Simulation summary

When the gas-phase activation of SiH₂Cl₂ by Rh(Me-amd)(CO)₂ to give the oxidative addition product RhH(Me-amd)(SiHCl₂)(CO)₂ (Me-amd: N,N'-dimethylacetamidinate) is calculated with PBE0-D3(BJ)//ωB97X-D3(BJ) (remark: the same calculation in ωB97M-V missed its lab check on transition metals' reaction enthalpies), the reaction enthalpy at 298 K is -36.4 kJ/mol.